DFT results

Compound; Symmetry; Functional; Energy of formation [eV/atom]
Ti4SnV2O15; No. 15; r²SCAN+U; -2.77
Tm3Lu5O12; No. 148; HSE06; -3.73
Rb2WO3(TeO3); P213; HSE06; -1.76
LiMg3Zr4N8; No. 115; r2SCAN; -1.47